Computed values

[rev-vdW-DF2] F atom transfer from adsorbed AlClF2 to the Al-terminated NiAl(100) surface, leaving AlClF*: length of the breaking Al-F bond in the transition state = 3.12 Å, magnitude of the imaginary frequency at the transition state in the rigid-slab approximation = 43 1/cm, net QTAIM charge on the adsorbate in the transition state = -1.66 e, zero-point energy correction to the forward activation energy = -0.02 eV
[DD-PBE0 on HSE06 geometries] monoclinic HfO2 (space group P21/c), Se_O, charge -1, spin 1/2, on the O site with 3 Hf at a mean 2.08 Å, about C1 symmetry, nucleus: Hf with 7 O at 2.05 to 2.24 Å, 3.48 Å from the atom with the most spin: N↑ − N↓ in the atom's Voronoi cell = 0.013 electrons
[r²SCAN] amorphous oxide with a metal composition of In:Ga:Zn = 2:3:1, O atom (bonded to 2 In, 1 Ga and 1 Zn; 2.96 Å from the defect) at interstitial H (charge +1; as a hydroxyl; nearest metals In at 2.5 Å, In at 2.6 Å, In at 2.8 Å, In at 2.9 Å and Ga at 3.1 Å) (remark: such values missed their lab check; a learned potential made the glass): ¹⁷O C_Q = -1.28 MHz, EFG tensor asymmetry = 0.40
[rev-vdW-DF2//r2SCAN+rVV10] F-covered amorphous SiO2 (4.1 F atoms/nm²), ligand transfer F* + CCl4 → Cl* + CFCl3, which hands Cl to a top Si atom (originally bonded to 3 O and 1 F), 1.45 nm² slab cell (remark: not checked against measurements; one patch of a glass that a learned potential made; the surface is metastable, as it has a lower form): adsorption energy before reaction (negative if bound) = -0.42 eV, energy of reaction between the separated reactants and the separated products = 0.36 eV, energy of reaction from the isolated reactants to the adsorbed products, without desorption = 0.31 eV, energy change on desorption of the gaseous product = 0.04 eV
[harmonic transition-state theory on optB88-vdW//rev-vdW-DF2] the reaction BHF2* → BHF* + F* on Pt(111) (remark: the same calculation in rev-vdW-DF2 missed its lab check on barriers; only an estimate, as no saddle converged; further bonds break past the saddle): log10(k_f/s⁻¹) at 200 °C = -1.0, log10(k_f/s⁻¹) at 300 °C = 1.3, log10(k_f/s⁻¹) at 400 °C = 3.0, log₁₀ of the surface reaction probability per collision from the gas phase at 300 °C = -12.1
[r²SCAN] amorphous oxide with a metal composition of In:Ga:Zn = 2:1:2, 14 Ga atoms, pristine, quenched model 7 (remark: not checked against measurements; a learned potential made the glass): rms deviation of per-atom initial-state Ga 1s shifts from their mean = 0.16 eV, minimum minus mean Ga 1s binding energy in the initial-state approximation = -0.35 eV, highest initial-state Ga 1s core-level shift (CLS) with respect to the atoms' mean binding energy = 0.24 eV
[optB88-vdW//rev-vdW-DF2] reaction Al(CH3CH(CH2)CH3)2(Me-amd)* → Al(CH3CH(CH2)CH3)2* + Me-amd* on Al/Cu-terminated η2-CuAl(001) (axes b < c < a), Me-amd: N,N'-dimethylacetamidinate (remark: this method puts whole depositions too far uphill): reaction energy at infinite separation of the adsorbed species = -0.15 eV
[HSE06 ΔSCF] HfO2-covered Si(001), Si atom (bonded to 1 P at 2.33 Å and 3 Si at 2.37 to 2.42 Å; bonded to the added P; 1.6 Å into the Si from the interface) at a Si dangling bond (backed by two Si and one O) with P in place of the Si (charge 0; 0.4 Å into the Si from the interface) in a stack (remark: atoms' shifts narrowly missed their lab check; one small model of the interface; the frozen core made Si's shifts 12% too large in test molecules): Si 2p core-level shift relative to the same atom in the defect-free structure = 0.28 eV